First-principles data

When the initial uptake of bis(tert-butylimido)bis(dimethylamido)molybdenum after the inhibitor acetylacetone (enol) (100 Pa; a layer with a one-molecule gap in each cell wherever it stays) on clean Mo(110) vs. amorphous SiO2 with 4.1 OH/nm² (gas-phase precursor at a pressure of 10 Pa) is calculated with transition-state theory on rev-vdW-DF2//r²SCAN+rVV10 (no better than guessing on published processes) (remark: this method missed its lab check on sticking probabilities; first steps on ideal surfaces, not a film's selectivity; one patch of a glass that a learned potential made; the limits are for a further step that takes 1 s or no time; the slab has a lower form; this approach missed its lab check on selectivity; uptake on Mo(110) may be too low; uptake on SiO2 may be too high), the lower limit of log10 of the uptake rate on Mo(110) over that on SiO2 (350 °C) is -21.4 and the upper limit of log10 of the uptake rate on Mo(110) over that on SiO2 (350 °C) is -19.5.